First-principles data

ThPt2Ge2 [P4/nmm] (+1% biaxial strain in the (001) plane) was studied in r2SCAN+D3(BJ), where its atomic volume equals 18.9 Å3/atom.

Hf3Si3N8 [C2] was studied in PBEsol, where its mass density equals 7.517 g/cm3, its average nearest-neighbor distance equals 1.799 Å, its length of lattice vector a equals 9.247 Å, its b lattice parameter equals 7.339 Å, its lattice constant c equals 6.582 Å and its conventional unit-cell parameter β equals 133.6 °.

Within PBEsol, zinc tetraphosphide [P4₁2₁2, No. 92] (+1.2% uniaxial strain along [100]) is found to have a directionally averaged hole effective mass (harmonic mean) of 0.512 m_e, an energy relative to the unstrained structure of 0.680 meV per atom and an axial stress under uniaxial loading (tensile positive) of 1.097 GPa.

Within MACE-MPA-0 (machine-learned potential), K2TaNbO6 [R3m] (at 4 GPa) is found to have an atomic volume of 13.0 Å3/atom.